Simulation summary

| Crystal | Symmetry | Theory | Result |
|---|---|---|---|
| Ca-Rh-Ag compound Ca₄RhAg | #123 | r2SCAN | ε″ (interband, 0.5 eV) 15; ε″ (interband, 0.75 eV) 32; ε″ (interband, 1 eV) 34; ε″ (interband, 1.25 eV) 33; ε″ (interband, 1.5 eV) 29; ε″ (interband, 2 eV) 11 |
| Y-Hf-Pd compound Y₃HfPd₁₂ | #123 | r2SCAN | ε″ (interband, 3 eV) 23; ε″ (interband, 5 eV) 10 |
| iridium gallium germanide IrGaGe₂ | #63 | r2SCAN | ε″ (interband, 0.5 eV) 20; ε″ (interband, 0.75 eV) 22; ε″ (interband, 1 eV) 16; ε″ (interband, 1.25 eV) 18; ε″ (interband, 1.5 eV) 23; ε″ (interband, 2 eV) 22 |
| palladium indium germanide Pd₁₂In₃Ge | #123 | r2SCAN | ε″ (interband, 3 eV) 11; ε″ (interband, 5 eV) 5.5 |
| Fe-Ni-Rh compound FeNiRh₂ | #119 | r2SCAN | ε″ (interband, 0.5 eV) 70; ε″ (interband, 0.75 eV) 66; ε″ (interband, 1 eV) 61; ε″ (interband, 1.25 eV) 51; ε″ (interband, 1.5 eV) 53; ε″ (interband, 2 eV) 39 |
| Mg6ZnCrO8 | P4/mmm | r²SCAN+U | ε″ (interband, 3 eV) 0.05; ε″ (interband, 5 eV) 0.12 |
| titanium gold silicide Ti₂AuSi₂ | #127 | r2SCAN | ε″ (interband, 3 eV) 12; ε″ (interband, 5 eV) 11 |
| FeCo3 | P4/nmm | r2SCAN | ε″ (interband, 3 eV) 19; ε″ (interband, 5 eV) 4.4 |
| PtCu2AuZn4 | Pmm2 | r2SCAN | ε″ (interband, 0.5 eV) 87; ε″ (interband, 0.75 eV) 55; ε″ (interband, 1 eV) 34; ε″ (interband, 1.25 eV) 20; ε″ (interband, 1.5 eV) 11; ε″ (interband, 2 eV) 7.2 |
| Ca-Mg-Au compound Ca₂MgAu₆ | #164 | r2SCAN | ε″ (interband, 0.5 eV) 77; ε″ (interband, 0.75 eV) 40; ε″ (interband, 1 eV) 32; ε″ (interband, 1.25 eV) 22; ε″ (interband, 1.5 eV) 17; ε″ (interband, 2 eV) 12 |
| HfNiCuAl | P63mc | r2SCAN | ε″ (interband, 3 eV) 18; ε″ (interband, 5 eV) 9.9 |
| yttrium lead hydride YPbH | #187 | r2SCAN | ε″ (interband, 3 eV) 19; ε″ (interband, 5 eV) 8.1 |